First-principles data

Formula & Space group & Functional & Remark & Highest Γ-point phonon frequency [cm⁻¹] \\
\hline
In4TeSeS2 & P3m1 & PBE+D3(BJ) & without LO-TO splitting & 255 \\